Simulation summary

BaY2NiO5 (barium yttrium nickel oxide) (Immm) / r2SCANh / net spin moment: 0.00 μB per atom
La5 O13 Si3 (11-20) surface (P63/m) / DFT-r2SCAN / surface formation energy: 0.75 J m⁻²
Ga2Ti5N3 (gallium titanium nitride) (R-3m) / DFT-r2SCAN / formation energy: -1.44 eV per atom
HgIn4Se3 (mercury indium selenide) (Pmn21), (201)-oriented surface / r2SCAN+rVV10 / surface formation energy: 0.38 J m⁻²